{"formula": "C₁₆H₁₄CoN₈", "sg": "P2₁/c", "xc": "r2SCAN+rVV10", "effective density of valence states at 300 K [per cm³]": 3.3e+20, "distance to the next valence band of its spin [eV]": 0.00, "distance to the valence top of the other spin [eV]": 0.51}
{"formula": "LaCe₂O₄I", "sg": "P4/mmm", "xc": "r2SCAN+U", "effective density of valence states at 300 K [per cm³]": 1.6e+20, "distance to the next valence band of its spin [eV]": 0.08, "distance to the valence top of the other spin [eV]": 2.75}
{"formula": "V2O3F", "sg": "C2", "xc": "r2SCAN+U", "effective density of valence states at 300 K [per cm³]": 7.8e+20, "distance to the next valence band of its spin [eV]": 0.02, "distance to the valence top of the other spin [eV]": 1.81}
{"formula": "Na₂CaUO₄", "sg": "P2/m", "xc": "r2SCAN+U", "effective density of valence states at 300 K [per cm³]": 5.9e+20, "distance to the next valence band of its spin [eV]": 0.51, "distance to the valence top of the other spin [eV]": 2.81}
{"formula": "SrMn(SO4)2", "sg": "R-3", "xc": "r2SCAN+U", "effective density of valence states at 300 K [per cm³]": 3.8e+20, "distance to the next valence band of its spin [eV]": 0.12, "distance to the valence top of the other spin [eV]": 1.33}
{"formula": "Rb₂MnI₅", "sg": "I4mm", "xc": "r2SCAN+U+rVV10", "effective density of valence states at 300 K [per cm³]": 2.9e+19, "distance to the next valence band of its spin [eV]": 0.00, "distance to the valence top of the other spin [eV]": 0.25}
{"formula": "C₂H₈Cl₂N₄NiS₂", "sg": "Cc", "xc": "r2SCAN+rVV10", "effective density of valence states at 300 K [per cm³]": 2.9e+20, "distance to the next valence band of its spin [eV]": 0.02, "distance to the valence top of the other spin [eV]": 0.28}
{"formula": "Fe₂OF₃", "sg": "Amm2", "xc": "r2SCAN+U", "effective density of valence states at 300 K [per cm³]": 1.4e+21, "distance to the next valence band of its spin [eV]": 2.43, "distance to the valence top of the other spin [eV]": 1.43}
{"formula": "NaRhF₆", "sg": "C2/m", "xc": "r²SCAN", "effective density of valence states at 300 K [per cm³]": 4.3e+20, "distance to the next valence band of its spin [eV]": 1.81, "distance to the valence top of the other spin [eV]": 0.55}
{"formula": "Ti₃SIBr₆", "sg": "P3m1", "xc": "r2SCAN+U+rVV10", "effective density of valence states at 300 K [per cm³]": 2.8e+20, "distance to the next valence band of its spin [eV]": 0.05, "distance to the valence top of the other spin [eV]": 1.02}
{"formula": "RbLi6NpO6", "sg": "R-3m", "xc": "r²SCAN", "effective density of valence states at 300 K [per cm³]": 5.1e+20, "distance to the next valence band of its spin [eV]": 0.48, "distance to the valence top of the other spin [eV]": 1.89}
{"formula": "MnPtSbO₆", "sg": "Pc", "xc": "r2SCAN+U", "effective density of valence states at 300 K [per cm³]": 4.4e+20, "distance to the next valence band of its spin [eV]": 0.24, "distance to the valence top of the other spin [eV]": 0.47}
{"formula": "Li₂SrNpCl₈", "sg": "P2/m", "xc": "r2SCAN+rVV10", "effective density of valence states at 300 K [per cm³]": 4.6e+20, "distance to the next valence band of its spin [eV]": 0.00, "distance to the valence top of the other spin [eV]": 0.58}
{"formula": "Mn₃Cr₄CmO₁₂", "sg": "Im3̄", "xc": "r2SCAN+U", "effective density of valence states at 300 K [per cm³]": 1.4e+20, "distance to the next valence band of its spin [eV]": 0.06, "distance to the valence top of the other spin [eV]": 0.94}
{"formula": "K₃Ni₂O₄", "sg": "P2₁/m", "xc": "r2SCAN+U", "effective density of valence states at 300 K [per cm³]": 4.4e+20, "distance to the next valence band of its spin [eV]": 0.00, "distance to the valence top of the other spin [eV]": 0.04}
{"formula": "TlMgTiBr₆", "sg": "Cc", "xc": "r2SCAN+U+rVV10", "effective density of valence states at 300 K [per cm³]": 3.6e+20, "distance to the next valence band of its spin [eV]": 0.00, "distance to the valence top of the other spin [eV]": 0.48}
{"formula": "C10H8Cl2CuN2", "sg": "C2/c", "xc": "r2SCAN+rVV10", "effective density of valence states at 300 K [per cm³]": 1.7e+20, "distance to the next valence band of its spin [eV]": 0.00, "distance to the valence top of the other spin [eV]": 0.29}
{"formula": "Li2TlCrF8", "sg": "Cmmm", "xc": "r2SCAN+U", "effective density of valence states at 300 K [per cm³]": 9.2e+20, "distance to the next valence band of its spin [eV]": 0.00, "distance to the valence top of the other spin [eV]": 1.89}
{"formula": "BaSrYWO₆", "sg": "P2", "xc": "r2SCAN+U", "effective density of valence states at 300 K [per cm³]": 2.6e+20, "distance to the next valence band of its spin [eV]": 0.00, "distance to the valence top of the other spin [eV]": 2.32}
{"formula": "K₂Ag₂NiCl₆", "sg": "C2/m", "xc": "r2SCAN+U+rVV10", "effective density of valence states at 300 K [per cm³]": 3.7e+20, "distance to the next valence band of its spin [eV]": 0.11, "distance to the valence top of the other spin [eV]": 0.00}
{"formula": "Na₂AgNiF₆", "sg": "P2₁/c", "xc": "r2SCAN+U", "effective density of valence states at 300 K [per cm³]": 4.6e+19, "distance to the next valence band of its spin [eV]": 0.40, "distance to the valence top of the other spin [eV]": 0.53}
{"formula": "GdI₃·9H₂O", "sg": "Pmmn", "xc": "r2SCAN+rVV10", "effective density of valence states at 300 K [per cm³]": 5.1e+20, "distance to the next valence band of its spin [eV]": 0.00, "distance to the valence top of the other spin [eV]": 0.00}
{"formula": "C15H15Hf", "sg": "P63/m", "xc": "r2SCAN+rVV10", "effective density of valence states at 300 K [per cm³]": 1.5e+21, "distance to the next valence band of its spin [eV]": 0.00, "distance to the valence top of the other spin [eV]": 0.92}
{"formula": "URuH₆", "sg": "R3̄m", "xc": "r²SCAN", "effective density of valence states at 300 K [per cm³]": 3e+20, "distance to the next valence band of its spin [eV]": 0.12, "distance to the valence top of the other spin [eV]": 0.93}